Computed values

According to PBE0, Bi2O2Se (space group I4/mmm, tetragonal) ([001], [110] shear strain component = +1.5%) (remark: without LO-TO splitting) has a highest optical phonon frequency at Γ of 439 cm-1.
At the DFT-PBEsol level, AsBiO6Sr (space group P312, trigonal) ((0001) biaxial strain, ε = -2.4%) (remark: without LO-TO splitting) shows a highest optical phonon frequency at Γ of 654 cm-1.
According to hybrid DFT (HSE06), CsErS2 (space group R-3m, rhombohedral) ((0001) biaxial strain, ε = -1.2%) has a largest local magnetic moment (spin contribution) of 2.964 Bohr magnetons.
At the DFT (LDA) level, CuPSe (space group Pmn2_1, orthorhombic) shows an electronic density of states near the Fermi level (within about 0.2 eV) of 0.451 states/eV per atom.
At the OFR2 level, CrRuTaZr (space group P4mm, tetragonal) shows an E_form of -0.25 eV/atom.
According to HISS, F6KRu (space group R-3, rhombohedral) has a VRH shear modulus G of 4.51 GPa, an isotropic Young's modulus in the Voigt–Reuss–Hill (VRH) scheme of 11.21 GPa, a second-order elastic constant C11 of 13.29 GPa, a second-order elastic constant C12 of 1.34 GPa, a second-order elastic constant C13 of 6.55 GPa and a second-order elastic constant C33 of 10.71 GPa.
At the DFT (r2SCAN) level, ordered HgS0.5Se0.5 (space group Pmn2_1, orthorhombic) (lattice parameters set to Cd2SSe values) shows an average nearest-neighbor distance of 2.569 Å and an average distance from the Hg site to its 4 nearest neighbors of 2.601 Å.
At the hybrid DFT (HSE06) level, stannite-type CdCu2S4Sn (uniaxial [001] strain of -1.2%) shows a calculated minimum direct energy gap of 1.163 eV, an E_strain of 0.414 meV atom⁻¹ and a uniaxial normal stress (compression negative) of -0.507 GPa. Experimentally, unstrained CdCu2S4Sn (tetragonal, I-42m) has a band gap of 1.4 eV.
At the DFT (r2SCAN) level, Mg2SiGeSb4 (space group I-4) shows an average electron effective mass of 0.38 m_e.
At the DFT-PBEsol level, AlAsBiGa (space group P3m1, trigonal) shows a second-order elastic constant C44 of 21.77 GPa, a Poisson's ratio νH in the Hill approximation of 0.292, a longitudinal sound velocity vl (polycrystalline) of 3.836 km s⁻¹, a polycrystalline transverse sound velocity of 2.079 km s⁻¹ and a ΘD (elastic) of 230.0 K.
At the DFT (r2SCAN) level, NbSe4Y (space group C2/c, monoclinic) ((010) biaxial strain, ε = -2%) shows a maximum first-shell bond length around niobium of 2.712 Å and an ε⊥ (normal to the (010) plane) of 1.859 %.
According to PET-OMat-S (machine-learned potential), CrNi10V (space group C2/m, monoclinic) has a bulk modulus B0 of 199 GPa.